{"compound": "In₂TeSe", "space_group": "R3m, #160", "method": "PET-OMAD-S+D3(BJ) (machine-learned potential)", "formation energy [eV/atom]": -0.30}